Calculated properties

V_O defect in amorphous Ga-Zn oxide, Ga/Zn = 5/1 by r2SCAN (remark: a learned potential made the glass; not checked against measurements) => standard deviation across sites of the minimum activation energy for a single vacancy jump, in the +2 charge state 0.41 eV
the gas-phase reaction MoO2(Me-amd)2 + NH3 → MoO2(NH2)(Me-amd) + HMe-amd, Me-amd: N,N'-dimethylacetamidinato by transition-state theory on PBE0-D3(BJ) (remark: not checked against measurements; the saddle lies below the separated products; the barrier from the reactants' complex may be much higher) => log10 of the pseudo-first-order rate coefficient (s⁻¹) at 200 °C under 100 Pa of the co-reactant -0.5, log10 of the pseudo-first-order rate coefficient (s⁻¹) at 300 °C under 100 Pa of the co-reactant -0.2, log10 of the pseudo-first-order rate coefficient (s⁻¹) at 400 °C under 100 Pa of the co-reactant 0.0
amorphous InGaZnO$_4$ generated with a cooling rate of 3 K/ps, Ga atom (bonded to 4 O; 3.65 Å from the defect) at an O vacancy (charge 0; the missing O was bonded to 1 In and 2 Ga; nearest metals Ga at 1.5 Å, Ga at 1.7 Å, In at 2.4 Å, In at 3.2 Å and Ga at 3.6 Å) by r2SCAN (remark: such values missed their lab check; a learned potential made the glass) => gallium-71 quadrupolar coupling C_Q 13.0 MHz, quadrupole asymmetry parameter η 0.58
adsorbed HCN on Hf/N-terminated HfN(100) by detailed balance with unit sticking on rev-vdW-DF2 (remark: this method missed its lab check on binding energies; the program warned about an electronic state) => log10 k$_{des}$ (s⁻¹) at 200 °C -2.2, log10 k$_{des}$ (s⁻¹) at 300 °C 1.1, log10 k$_{des}$ (s⁻¹) at 400 °C 3.4